DFT results

MgTe2Zn (P3m1) was studied in DFT (PBEsol), where its atomic volume equals 30.5 Å³ per atom.

Within rVV10, Al2AsB2N3 (Pmm2) is found to have an electron effective mass of 0.41 m0.

AlV3 (Pm-3n) was studied in CHGNet 0.3.0 (machine-learned potential), where its atomic volume equals 13.9 Å³ per atom.

Within PET-OMat-S (machine-learned potential), Nb5P6 (P63/mcm) is found to have an E_form of -0.65 eV per atom.

Within MS2, C3Ge5Si8 (Cm) (biaxially strained by +2.4% in the (001) plane) is found to have an electronic DOS in a window of about ±0.4 eV centered on the Fermi energy of 0.107 states/eV per atom.

Within DFT (PBE), Al7InN4P4 (Cm) (under biaxial strain of +3% in the (010) plane, other dimensions fixed) (remark: doubtful: the gap is so narrow that the bands may be crossed or inverted) is found to have a calculated band gap Eg of 0.03 eV.

MoN3Zr2 (P-3m1) was studied in DFT (PBEsol), where its electronic DOS in a window of about ±0.2 eV centered on the Fermi energy equals 0.503 states/eV per atom.

Within DFT (r2SCAN), FeMnNi2 (Pmmm) is found to have a magnetization M of 2.06 μB per atom.